Formula; Symmetry; Functional; Result
La8Sn5Bi; I-4; r²SCAN; "Vzz at the Bi nucleus 17.5 ×10²¹ V/m²; electric field gradient asymmetry η at the bismuth nucleus 0.00; Bi quadrupolar coupling constant CQ (absolute value) 178 MHz; highest pure quadrupole resonance frequency of bismuth 29.7 MHz"
trigonal LaInIrO6; P-31c; r²SCAN; "Vzz at the La nucleus -3.04 ×10²¹ V/m²; electric field gradient asymmetry η at the lanthanum nucleus 0.17; La quadrupolar coupling constant CQ (absolute value) 15.1 MHz; highest pure quadrupole resonance frequency of lanthanum 3.23 MHz; Vzz at the In nucleus 6.08 ×10²¹ V/m²; electric field gradient asymmetry η at the indium nucleus 0.05"
tetragonal Sr2Pd4CuSn3; P-4m2; r²SCAN; "Vzz at the Sr nucleus -0.85 ×10²¹ V/m²; electric field gradient asymmetry η at the strontium nucleus 0.29; Sr quadrupolar coupling constant CQ (absolute value) 6.27 MHz; highest pure quadrupole resonance frequency of strontium 1.04 MHz; Vzz at the Cu nucleus 1.70 ×10²¹ V/m²; electric field gradient asymmetry η at the copper nucleus 0.00"
hexagonal Na2CdSn; P6_3/mmc; r²SCAN; "Vzz at the Na nucleus -0.20 ×10²¹ V/m²; electric field gradient asymmetry η at the sodium nucleus 0.00; Na quadrupolar coupling constant CQ (absolute value) 0.512 MHz; highest pure quadrupole resonance frequency of sodium 0.256 MHz; Vzz at the Cd nucleus 18.2 ×10²¹ V/m²; electric field gradient asymmetry η at the cadmium nucleus 0.00"
Sr2CuO3; Immm; r²SCAN; "Vzz at the Sr nucleus -1.61 ×10²¹ V/m²; electric field gradient asymmetry η at the strontium nucleus 0.34; Sr quadrupolar coupling constant CQ (absolute value) 11.9 MHz; highest pure quadrupole resonance frequency of strontium 1.96 MHz; Vzz at the Cu nucleus -2.05 ×10²¹ V/m²; electric field gradient asymmetry η at the copper nucleus 0.79"
Gd2FeCo2; Immm; r²SCAN; "Vzz at the Co nucleus 4.48 ×10²¹ V/m²; electric field gradient asymmetry η at the cobalt nucleus 0.07; Co quadrupolar coupling constant CQ (absolute value) 45.5 MHz; highest pure quadrupole resonance frequency of cobalt 9.75 MHz"
monoclinic SrGa2Al3; C2/m; r²SCAN; "Vzz at the Sr nucleus 0.70 ×10²¹ V/m²; electric field gradient asymmetry η at the strontium nucleus 0.82; Sr quadrupolar coupling constant CQ (absolute value) 5.14 MHz; highest pure quadrupole resonance frequency of strontium 0.808 MHz"
rhombohedral K4LiCe3Se8; R-3m; r2SCAN+rVV10; Vzz at the Li nucleus 0.02 ×10²¹ V/m²
La12Zn5Sn; Immm; r²SCAN; "Vzz at the Sn nucleus -9.33 ×10²¹ V/m²; electric field gradient asymmetry η at the tin nucleus 0.03"
triclinic VPS4; P-1; r2SCAN+rVV10; "Vzz at the V nucleus -6.04 ×10²¹ V/m²; electric field gradient asymmetry η at the vanadium nucleus 0.31; V quadrupolar coupling constant CQ (absolute value) 7.59 MHz; highest pure quadrupole resonance frequency of vanadium 1.61 MHz; Vzz at the P nucleus -2.16 ×10²¹ V/m²; electric field gradient asymmetry η at the phosphorus nucleus 0.36"
tetragonal Rb4CuHg3F12; I4/mmm; r2SCAN+U; "Vzz at the Rb nucleus -2.11 ×10²¹ V/m²; electric field gradient asymmetry η at the rubidium nucleus 0.04; Rb quadrupolar coupling constant CQ (absolute value) 6.83 MHz; highest pure quadrupole resonance frequency of rubidium 3.41 MHz; Vzz at the Cu nucleus -22.9 ×10²¹ V/m²; electric field gradient asymmetry η at the copper nucleus 0.00"
orthorhombic TiAu4In; Pmmm; r²SCAN; "Vzz at the Ti nucleus 0.92 ×10²¹ V/m²; electric field gradient asymmetry η at the titanium nucleus 0.74; Ti quadrupolar coupling constant CQ (absolute value) 5.48 MHz; highest pure quadrupole resonance frequency of titanium 1.11 MHz; Vzz at the In nucleus 0.41 ×10²¹ V/m²; electric field gradient asymmetry η at the indium nucleus 0.62"